First-principles data

We ran r²SCAN on the (110) surface of Ti4Ru5Ga (P4/mmm) (4.3 Å film) and found that its surface energy σ is 2.5 J/m².